SrZnO2 in Pnma / r²SCAN, of the electrons alone, at long wavelengths / refractive index: 1.970 / double refraction: 0.049
spinel ZnGa2O4 in #227 / r²SCAN, of the electrons alone, at long wavelengths / refractive index: 1.960 / double refraction: 0.000; vs measured: refractive index 1.936 (spinel, single crystal, at 800 nm, ellipsometry)
Pb2SnIF5 in #8 / r²SCAN, of the electrons alone / refractive index: 2.058 / double refraction: 0.172
NdTiTaO6 in Pna21 / r²SCAN, of the electrons alone, at long wavelengths / refractive index: 2.274 / double refraction: 0.141
La2Zr3O9 in #2 / r²SCAN, of the electrons alone, at long wavelengths / refractive index: 2.158 / double refraction: 0.035
NaVMoO6 in #8 / r²SCAN, of the electrons alone, at long wavelengths / refractive index: 1.987 / double refraction: 0.366
K2Be2O3 in #2 / r²SCAN, of the electrons alone, at long wavelengths / refractive index: 1.531 / double refraction: 0.032
CeZr2N4 in #166 / r²SCAN, of the electrons alone / refractive index: 3.238 / double refraction: 0.168